Simulation summary

Crystal  Space group  System  Functional  Remark  Smallest-magnitude principal value of the ¹⁷⁷Hf hyperfine tensor [MHz]  ¹⁷⁷Hf principal hyperfine coupling constant (middle by magnitude) [MHz]  Principal component of A(¹⁷⁷Hf) with the largest absolute value [MHz]
polar orthorhombic hafnium(IV) oxide  Pca21, orthorhombic  Mg substituting for Hf adjacent to Mg substituting for Hf (Mg_Hf–Mg_Hf), charge -1, spin 1/2, about C1 symmetry, nucleus: Hf with 7 O at 2.04 to 2.30 Å, 2.3 Å from the atom with the most spin  HSE06 hybrid DFT  this charge is never the stable one; the electron may be partly the host's own; the isotropic part lacks core polarization  -6.06  -6.15  -7.41